Computed values

- the gas-phase dissociative electron attachment e⁻ + BCl2(OSiMe3) → BCl(OSiMe3) + Cl⁻: CCSD(T)//ωB97X-D3(BJ) (remark: not checked against measurements) thermochemical threshold at 0 K 1.61 eV